Compound, Case, Functional, Remark, Result
W at the Ru(0001)/N-terminated WC-type TaN(0001) coincidence interface, "one solute atom per 1.01 nm², matched at 16:13 surface cells, rotated by 13.9°, TaN strained by 2.2% and 2.2%", RPBE, "the same calculation in r2SCAN missed its lab check; an idealized interface, with no sites tried inside the TaN; the fracture surfaces are metastable", "change in ideal work of separation per segregant atom, Rice-Wang thermodynamic model, segregant on the TaN fracture surface (negative if embrittling) 0.77 eV"
W_Mo at the (112)[11̄0] symmetric tilt grain boundary in C11b MoSi₂, one solute atom per 0.82 nm², DFT-PBEsol, not checked against measurements, "effect of solute on work of separation, per solute atom, Rice-Wang (positive = cohesion-enhancing, negative = embrittling), without solute rearrangement to other surface sites 0.11 eV"
interstitial oxygen impurity at the Σ5 (310)[001] symmetric tilt grain boundary of CsCl-type NiAl, one solute atom per 0.78 nm², DFT-r2SCAN, not checked against measurements; the host has moments that may be an artifact, "solute-induced change in the work of separation per solute atom in the Rice-Wang model, lowest-energy site on either fracture surface (negative = embrittling) -1.34 eV; ΔW_sep (solute at its lowest-energy fracture-surface site) -0.28 J m⁻²; E_seg^FS (interstitial in bulk NiAl → lowest-energy site on either fracture surface, negative = bound) -3.44 eV"
Co on the Al site at the (112)[11̄0] symmetric tilt grain boundary in θ-CuAl₂, one solute atom per 0.83 nm², DFT-PBEsol, "not checked against measurements; a lower, rearranged form isn't counted; the fracture surfaces are metastable", "solute-induced change in the work of separation per solute atom in the Rice-Wang model, lowest-energy site on either fracture surface (negative = embrittling) -0.03 eV"
"C in an interstice of the coincidence-type interphase boundary between (110)-oriented tetragonal WSi₂ and (0001)-oriented, Ta-terminated WC-type TaN", "one solute atom per 0.71 nm², matched at 4:9 surface cells, rotated by 0.2°, TaN strained by 3.1% and 2.3%", DFT-PBEsol, "the same calculation in r2SCAN missed its lab check; an idealized interface, with no sites tried inside the TaN; the conductor would break within itself first", "change in ideal work of separation per segregant atom, Rice-Wang thermodynamic model, segregant on the WSi₂ fracture surface (negative if embrittling) 0.03 eV"
Cl substituting for Si at the coincidence interface of B20 CoSi(001) with bcc Ta(110), "one solute atom per 1.15 nm², matched at 6:15 surface cells, rotated by 1°, Ta strained by 2.7% and -3.2%", DFT-PBEsol, "the same calculation in r2SCAN missed its lab check; an idealized interface, with no sites tried inside the Ta; the interface was relaxed in a higher electronic state; the conductor would break within itself first", "effect of solute on work of separation, per solute atom, Rice-Wang (positive = cohesion-enhancing, negative = embrittling), Ta-side fracture surface carrying the solute -2.59 eV"
S on the Ni site at the coincidence interface between NiAl(110) and O-terminated α-quartz SiO₂(0001), "one solute atom per 1.74 nm², matched at 15:8 surface cells, rotated by 30°, SiO2 strained by 2.9% and 0.8%", DFT-r2SCAN, "this method missed its lab check; an idealized interface, with no sites tried inside the SiO2; the partner has distorted; a lower, rearranged form isn't counted; the conductor would break within itself first; the fracture surfaces are metastable; the bare oxygen-rich face may have a lower form", "change in ideal work of separation per segregant atom, Rice-Wang thermodynamic model, segregant on the NiAl fracture surface (negative if embrittling) -0.77 eV; shift in the work of separation per unit interface area due to segregation, for cleavage leaving the solute on NiAl -0.07 J m⁻²"
N solute atom in the Σ7 (321)/[1̄11] symmetric tilt GB in face-centred cubic Rh, one solute atom per 0.81 nm², RPBE, only its sign in r2SCAN was checked against measurements, "effect of solute on work of separation, per solute atom, Rice-Wang (positive = cohesion-enhancing, negative = embrittling), without solute rearrangement to other surface sites -1.18 eV"
interstitial N at the metastable form of the coincidence interface of Al-terminated θ-CuAl2(001) with N-terminated WC-type TaN(0001), "one solute atom per 1.08 nm², matched at 3:15 surface cells, rotated by 15°, TaN strained by 0.1% and -3.7%", DFT-PBEsol, "the same calculation in r2SCAN missed its lab check; an idealized interface, with no sites tried inside the TaN; the clean interface may be only metastable; a lower structure may exist; the fracture surfaces are metastable; the conductor would break within itself first", "change in ideal work of separation per segregant atom, Rice-Wang thermodynamic model, segregant on the TaN fracture surface (negative if embrittling) 2.46 eV"
H_i at the RuAl(110)/Ti(0001) CSL interface, "one solute atom per 1.26 nm², matched at 10:18 surface cells, rotated by 5.3°, Ti strained by -2.2% and -4.2%", RPBE, "the same calculation in r2SCAN missed its lab check; an idealized interface, with no sites tried inside the Ti; the conductor would break within itself first", "effect of solute on work of separation, per solute atom, Rice-Wang (positive = cohesion-enhancing, negative = embrittling), Ti-side fracture surface carrying the solute -0.71 eV"
Nb at the bcc Mo Σ5 (210)[001] symmetric tilt GB, one solute atom per 0.89 nm², DFT-PBEsol, only its sign in r2SCAN was checked against measurements, "solute-induced change in the work of separation per solute atom in the Rice-Wang model, lowest-energy site on either fracture surface (negative = embrittling) -0.02 eV"
"Ta at the Ru/TiN coincidence phase boundary, (0001) plane of Ru against the Ti-terminated (111) plane of TiN", "one solute atom per 1.01 nm², matched at 16:13 surface cells, rotated by 13.9°, TiN strained by 0.3% and 0.3%", DFT-PBEsol, "the same calculation in r2SCAN missed its lab check; an idealized interface, with no sites tried inside the TiN; the conductor would break within itself first", "change in ideal work of separation per segregant atom, Rice-Wang thermodynamic model, segregant on the TiN fracture surface (negative if embrittling) 3.20 eV"
"H in an interstitial site at the commensurate MoSi₂(110)/TiN(111) interface, MoSi₂ in its tetragonal form and TiN with N termination", "one solute atom per 0.71 nm², matched at 4:9 surface cells, rotated by 0.1°, TiN strained by 0.9% and 0.6%", DFT-r2SCAN, "this method missed its lab check; an idealized interface, with no sites tried inside the TiN; the fracture surfaces are metastable", "change in ideal work of separation per segregant atom, Rice-Wang thermodynamic model, segregant on the TiN fracture surface (negative if embrittling) -1.19 eV; shift in the work of separation per unit interface area due to segregation, for cleavage leaving the solute on TiN -0.27 J m⁻²"
interstitial C at the coincidence interface of RhAl(110) with O-terminated α-quartz SiO2(0001), "one solute atom per 1.25 nm², matched at 10:6 surface cells, rotated by 0°, SiO2 strained by 0.9% and -1.1%", DFT-PBEsol, "the same calculation in r2SCAN missed its lab check; an idealized interface, with no sites tried inside the SiO2; the partner has distorted; the conductor would break within itself first; the fracture surfaces are metastable; the bare oxygen-rich face may have a lower form", "change in ideal work of separation per segregant atom, Rice-Wang thermodynamic model, segregant on the RhAl fracture surface (negative if embrittling) 0.25 eV"
Co substituting for Al at the Σ3 (111)[11̄0] symmetric tilt grain boundary in RhAl with the CsCl structure, one solute atom per 0.61 nm², RPBE, not checked against measurements; the fracture surfaces are metastable, "solute-induced change in the work of separation per solute atom in the Rice-Wang model, lowest-energy site on either fracture surface (negative = embrittling) 0.01 eV"
H segregated at the Σ5 (210)[001] symmetric tilt grain boundary in fcc Cu, one solute atom per 0.86 nm², DFT-r2SCAN, only its sign was checked against measurements, "solute-induced change in the work of separation per solute atom in the Rice-Wang model, lowest-energy site on either fracture surface (negative = embrittling) -0.44 eV; ΔW_sep (solute at its lowest-energy fracture-surface site) -0.08 J m⁻²"
Ta at the coincidence interface of Ru(0001) with Ti(0001), "one solute atom per 1.01 nm², matched at 16:13 surface cells, rotated by 13.9°, Ti strained by 2.2% and 2.2%", RPBE, "the same calculation in r2SCAN missed its lab check; an idealized interface, with no sites tried inside the Ti; the conductor would break within itself first", "effect of solute on work of separation, per solute atom, Rice-Wang (positive = cohesion-enhancing, negative = embrittling), Ru-side fracture surface carrying the solute -0.28 eV"
substitutional P on the Si site at the Si-terminated CoSi₂(111)/N-terminated WC-type TaN(0001) coincidence interface, "one solute atom per 0.86 nm², matched at 7:12 surface cells, rotated by 10.9°, TaN strained by -2.2% and -2.2%", DFT-PBEsol, "the same calculation in r2SCAN missed its lab check; an idealized interface, with no sites tried inside the TaN; a lower structure may exist; the clean interface may be only metastable; the conductor would break within itself first; the fracture surfaces are metastable", "change in ideal work of separation per segregant atom, Rice-Wang thermodynamic model, segregant on the CoSi₂ fracture surface (negative if embrittling) -0.60 eV"
Si at the Ru(0001)/N-terminated wurtzite AlN(0001̄) coincidence interface, "one solute atom per 0.76 nm², matched at 4:3 surface cells, rotated by 30°, AlN strained by 0.5% and 0.5%", DFT-PBEsol, "the same calculation in r2SCAN missed its lab check; an idealized interface, with no sites tried inside the AlN", "effect of solute on work of separation, per solute atom, Rice-Wang (positive = cohesion-enhancing, negative = embrittling), Ru-side fracture surface carrying the solute -0.44 eV"
O_i at the Al₃Sc(111)/Ti(0001) CSL interface, "one solute atom per 0.87 nm², matched at 1:4 surface cells, rotated by 0°, Ti strained by -1.6% and -1.6%", DFT-PBEsol, "the same calculation in r2SCAN missed its lab check; an idealized interface, with no sites tried inside the Ti; the conductor would break within itself first", "change in ideal work of separation per segregant atom, Rice-Wang thermodynamic model, segregant on the Al₃Sc fracture surface (negative if embrittling) 0.02 eV"
interstitial nitrogen impurity at the Σ5 (310)[001] symmetric tilt grain boundary of CsCl-type IrAl, one solute atom per 0.85 nm², RPBE, not checked against measurements, "effect of solute on work of separation, per solute atom, Rice-Wang (positive = cohesion-enhancing, negative = embrittling), without solute rearrangement to other surface sites 0.08 eV"
O at the (112̄4)[11̄00] symmetric tilt grain boundary of hcp Ru, one solute atom per 0.65 nm², DFT-r2SCAN, only its sign was checked against measurements; the host has moments that may be an artifact, "solute-induced change in the work of separation per solute atom in the Rice-Wang model, lowest-energy site on either fracture surface (negative = embrittling) -2.17 eV; ΔW_sep (solute at its lowest-energy fracture-surface site) -0.54 J m⁻²"
Ta at the coincidence interface of Ru(0001) with O-terminated α-quartz SiO2(0001), "one solute atom per 0.82 nm², matched at 13:4 surface cells, rotated by 13.9°, SiO2 strained by -0.9% and -0.9%", DFT-r2SCAN, "this method missed its lab check; an idealized interface, with no sites tried inside the SiO2; a lower, rearranged form isn't counted; the fracture surfaces are metastable; the bare oxygen-rich face may have a lower form", "effect of solute on work of separation, per solute atom, Rice-Wang (positive = cohesion-enhancing, negative = embrittling), Ru-side fracture surface carrying the solute 1.77 eV; ΔW_sep (solute on the Ru fracture surface) 0.34 J m⁻²"
interstitial O at the (101̄2) twin boundary in TaN with the WC structure, one solute atom per 0.69 nm², DFT-PBEsol, not checked against measurements, "effect of solute on work of separation, per solute atom, Rice-Wang (positive = cohesion-enhancing, negative = embrittling), without solute rearrangement to other surface sites -2.09 eV"
Mn at the coincidence interface of Cu(111) with Si-terminated 3C-SiC(111), "one solute atom per 0.72 nm², matched at 13:9 surface cells, rotated by 13.9°, SiC strained by -1.4% and -1.4%", DFT-r2SCAN, "this method missed its lab check; an idealized interface, with no sites tried inside the SiC; may not be fully relaxed; the conductor would break within itself first; includes a transfer of charge that parted faces wouldn't have", "change in ideal work of separation per segregant atom, Rice-Wang thermodynamic model, segregant on the SiC fracture surface (negative if embrittling) 0.11 eV; shift in the work of separation per unit interface area due to segregation, for cleavage leaving the solute on SiC 0.02 J m⁻²"
"NiSi (MnP-type), (110) twin boundary, Mg on Si site", one solute atom per 0.68 nm², DFT-r2SCAN, not checked against measurements; the fracture surfaces are metastable, "effect of solute on work of separation, per solute atom, Rice-Wang (positive = cohesion-enhancing, negative = embrittling), without solute rearrangement to other surface sites -0.31 eV; ΔW_sep (solute at its as-cleaved surface site) -0.07 J m⁻²; E_seg^FS (substitutional in bulk NiSi → as-cleaved surface site, negative = bound) -0.71 eV"
O at the coincidence interface of Ir(111) with two sheets of graphene, "one solute atom per 0.83 nm², matched at 13:16 surface cells, rotated by 13.9°, graphene strained by -0.5% and -0.5%", r²SCAN+rVV10, "the same calculation in r2SCAN missed its lab check; an idealized interface, with no sites tried inside the graphene", "per-solute change in Griffith work of fracture with the solute retained on the graphene surface (Rice-Wang theory, negative if embrittling) 2.88 eV; change in the work of separation per area (solute on the graphene fracture surface) 0.56 J/m²"
As in place of Si at the CoSi(001) (B20) / TiN(111) (Ti-terminated) coincidence interface, "one solute atom per 1.15 nm², matched at 6:15 surface cells, rotated by 0°, TiN strained by 1.5% and -2.4%", DFT-r2SCAN, "this method missed its lab check; an idealized interface, with no sites tried inside the TiN; the host has moments that may be an artifact; the interface was relaxed in a higher electronic state; the conductor would break within itself first", "change in ideal work of separation per segregant atom, Rice-Wang thermodynamic model, segregant on the TiN fracture surface (negative if embrittling) -0.64 eV; shift in the work of separation per unit interface area due to segregation, for cleavage leaving the solute on TiN -0.09 J m⁻²"
Si solute at the Σ3 (112)[11̄0] STGB in fcc Al, one solute atom per 0.78 nm², RPBE, only its sign in r2SCAN was checked against measurements, "effect of solute on work of separation, per solute atom, Rice-Wang (positive = cohesion-enhancing, negative = embrittling), without solute rearrangement to other surface sites 0.04 eV"
Co at the coincidence interface of Cu(111) with Ti-terminated TiN(111), "one solute atom per 0.66 nm², matched at 4:3 surface cells, rotated by 30°, TiN strained by -2.4% and -2.4%", RPBE, "the same calculation in r2SCAN missed its lab check; an idealized interface, with no sites tried inside the TiN; the conductor would break within itself first", "change in ideal work of separation per segregant atom, Rice-Wang thermodynamic model, segregant on the TiN fracture surface (negative if embrittling) 0.24 eV"
P at the coincidence interface of Mo(110) with Ru(0001), "one solute atom per 1.05 nm², matched at 15:16 surface cells, rotated by 24.7°, Ru strained by 3% and 0.9%", RPBE, "the same calculation in r2SCAN missed its lab check; an idealized interface, with no sites tried inside the Ru", "effect of solute on work of separation, per solute atom, Rice-Wang (positive = cohesion-enhancing, negative = embrittling), Mo-side fracture surface carrying the solute -1.27 eV"
Si replacing Al at the coincidence interface between Al₃Sc(111) and Ru(0001), "one solute atom per 0.87 nm², matched at 3:13 surface cells, rotated by 16.1°, Ru strained by 2.7% and 2.7%", DFT-PBEsol, "the same calculation in r2SCAN missed its lab check; an idealized interface, with no sites tried inside the Ru; the conductor would break within itself first", "change in ideal work of separation per segregant atom, Rice-Wang thermodynamic model, segregant on the Al₃Sc fracture surface (negative if embrittling) -0.14 eV"